{"compound": "Sr2CeTaO6 (strontium cerium tantalum oxide)", "space_group": "P21/c", "method": "r2SCAN+U", "width of the fully spin-polarized energy window below the VBM [eV]": 3.07, "energy separation between the spin-up and spin-down conduction band minima [eV]": 0.09}